First-principles data

crystal; symmetry; system; theory; remark; result
clean Ru(0001) surface; -; "reaction MoCl5 → MoCl4* + Cl* at a full inhibitor layer of trimethoxy(propyl)silane (bound by Si(nPr)(OMe)3 → SiC6H15O3* + ½ H2; 1.9 per nm²), less one molecule per cell,, 1.57 nm² cell, gas at 10 Pa"; transition-state theory on optB88-vdW//r²SCAN+rVV10; "not checked against measurements; with estimated vibrations"; "Arrhenius Ea of the reaction from the adsorbed state at 400 °C 0.18 eV; log10 k_fwd (k_fwd in s⁻¹, adsorbed reactant) at 400 °C 11.8; log10 of the forward rate per site in s⁻¹ at 400 °C, ignoring the reverse reaction 4.1"
am-InGaZnO4; -; "O atom (bonded to 1 In, 1 Ga and 1 Zn; 3.92 Å from the defect) at an O vacancy holding two H (charge 0; as two H on metals; the missing O was bonded to 1 Ga and 2 Zn; nearest metals Zn at 1.5 Å, Zn at 2.7 Å, Zn at 2.8 Å, Zn at 3.5 Å and Ga at 3.5 Å)"; r2SCAN; "such values missed their lab check; a learned potential made the glass; the structure isn't a minimum in HSE06; includes a lasting rearrangement of the glass"; "C_Q(¹⁷O) 5.15 MHz; asymmetry parameter η of the electric field gradient tensor 0.78"
rhodium thermal ALD on Rh(211), metal precursor [RhCl(PF3)2]2, co-reactant H2O; -; doses: 10 Pa for 2 s then 100 Pa for 10 s, with 5 s purges; a mean-field microkinetic model on RPBE//rev-vdW-DF2 (worse than guessing on published processes); "this model missed its lab check; every site acts as a step edge in the model; saturation is unsure, as dense layers rebuild the surface; no growth of Rh; that may be false, as this functional puts deposition too far uphill"; "net number of Rh atoms deposited per unit area per cycle at 100 °C 0.00 atoms/nm²; net number of Rh atoms deposited per unit area per cycle at 200 °C 0.013 atoms/nm²"
clean Co(0001) surface; -; reaction MoCp2H2 → MoH(C5H5)2* + H* (MoCp2H2 = bis(cyclopentadienyl)dihydridomolybdenum), 0.84 nm² cell, gas at 10 Pa; transition-state theory on r²SCAN+rVV10; "this method missed its lab check on sticking probabilities; crowded by its periodic images; the adsorbed molecule has a nearly broken bond"; "Arrhenius Ea of the reaction from the adsorbed state at 250 °C 0.24 eV; log10 A (s⁻¹), reaction from the adsorbed state, 250 °C 12.9; log10 k_fwd (k_fwd in s⁻¹, adsorbed reactant) at 250 °C 10.6"
Si4O5N2 in non-crystalline form; -; reaction Si-N + NH3 → Si-NH2 + H-N of one molecule with one Si-N bond, at one 1.71 Å bond picked as typical, with the attacked Si bonded to 4 N, and the leaving N to 3 Si at angles of 113° and 129° to the bond; rev-vdW-DF2 on r²SCAN+rVV10 geometries; "barely checked against measurements; a learned potential made the glass; other bonds change too; probably about 0.2 eV too low, to judge by coupled cluster on molecules; the attacked bond doesn't fully break"; energy of the transition state with respect to the separated reactants (free molecule and glass) 2.17 eV
NbAs; I41md; free-standing 0.59 nm thick (001) film, 4 atomic layers, unlike faces with the top one Nb-terminated, with 8.3 O atoms/nm² adsorbed in an ordered layer on the top face, 300 K, current along the less conductive in-plane <100> axis; PBEsol on rescaled r²SCAN geometries; not checked against measurements; "ballistic conductance normalised to width 3.00 G₀/nm; specific ballistic conductance Gb/A 0.398 ×10¹⁵ S/m²; ballistic conductance per unit area normalised by its bulk value 7.33; (σ/τ)/(σ/τ)_bulk at equal constant τ 5.75; ballistic conductance relative to the clean film along the same crystal direction 0.753"
tetragonal (P42/nmc) Hf0.5Zr0.5O2 with Se on 3.12% of the anion sites; -; stress-free, one quasi-random Hf16Zr16O62Se2 cell; r²SCAN+rVV10; the tetragonal cell is distorted, and is tetragonal only on average; "mean Hf charge state from Bader partitioning, positive for electron loss 2.70 e; mean Zr charge state from Bader partitioning, positive for electron loss 2.67 e; mean O charge state from Bader partitioning, positive for electron loss -1.35 e; mean Se charge state from Bader partitioning, positive for electron loss -1.05 e"
wurtzite AlN; -; interstitial H atom, charge 0, spin 1/2, about C3v symmetry, nucleus: Al with 4 N at 1.88 to 1.90 Å, 3.69 Å from the atom with the most spin, mean of 3 alike; r²SCAN on HSE06 geometries; this charge is never the stable one; "²⁷Al nuclear quadrupole coupling constant (NQCC) 1.83 MHz; local spin population from Voronoi analysis 0.004 electrons"
reaction TiFCl(g) → TiCl(g) + F(g); -; -; PBE0-D3(BJ)//ωB97X-D3(BJ); not checked against measurements; BDE at 0 K 6.24 eV
gaseous CF3CCHF; -; -; ωB97M-V//ωB97X-D3(BJ); not checked against measurements; IE_ad (rearranged cation structure) 7.65 eV
slab model of the tetragonal ZrO2 (110) surface (P42/nmc, free-standing, 6 cation layers); -; indexed on a 3.6 × 3.6 × 5.2 Å cell, bare; r²SCAN+rVV10; "not checked against measurements; it may have no barrier to the lower form; only metastable; the k-mesh can miss a band edge"; electron affinity (EA) based on the bulk conduction band edge, averaged over the top and bottom surfaces 3.51 eV
aqueous conversion of [FeCl(OH)(H2O)4] (octahedral, quintet) to [FeCl(OH)(H2O)3] (trigonal bipyramidal, quintet); -; balanced by liquid water; ωB97M-V/SMD//B3LYP-D4 with no outer waters; not checked against measurements; Gibbs energy change under standard-state conditions at 25 °C -10.5 kJ mol⁻¹
wurtzite GaN; P63mc, no. 186; interstitial O atom, charge -1, spin 1/2, about Cs symmetry, nucleus: Ga with 5 N at 1.97 to 2.27 Å, 2.27 Å from the atom with the most spin; PBEsol on HSE06 geometries; "this charge is never the stable one; the isotropic part lacks core polarization"; "Fermi contact term for ⁶⁹Ga -53.5 MHz; ⁶⁹Ga anisotropic hyperfine parameter b (A∥ = a + 2b) 6.51 MHz"
SiO2 in non-crystalline form; -; one Xe atom, at one cell's lowest site, centred 3.23 Å from the nearest atom of the undisturbed glass, closest contact Xe to O 3.31 Å; r²SCAN on r²SCAN+rVV10 geometries; "not checked against measurements; a learned potential made the glass"; solution energy E_sol (gas-phase reference, negative = bound) 0.06 eV
the aqueous equilibrium [Fe(H2O)6]³⁺ + C6H4O2²⁻ ⇌ [Fe(C6H4O2)(H2O)4]⁺ + 2 H2O; -; ligand, in any protonation state: catecholate; ωB97M-V/SMD//B3LYP-D4 with no outer waters; "this method missed its lab check; the method's mean absolute error on like measurements is 8.1 log units; a ligand is largely a radical, so the oxidation state is only formal"; "log stability constant (log₁₀ K) at 25 °C 52.9; ΔG° of reaction at 25 °C -302.1 kJ mol⁻¹"
a free-standing (111) film of 5 cation layers cut from polar orthorhombic (Pca21) Hf0.5Zr0.5O2; -; polar axis c, Hf and Zr in alternate planes, with 2 × (O replaced by 2 F) on each face per 45 Å² cell; LDA on r²SCAN+rVV10 geometries; "not checked against measurements; includes the effect of the field from its faces' net charge"; "surface excess energy per unit area, averaged over the top and bottom surfaces and referenced to the crystal and free HF and H2O at 0 K 0.044 J/m²; energy with respect to the bulk monoclinic (P21/c) phase and isolated HF and H2O molecules at 0 K 55.7 meV per cation; reaction energy ΔEr of the pristine film with HF, releasing H2O, per O replaced by 2 F (negative if favourable) -2.190 eV"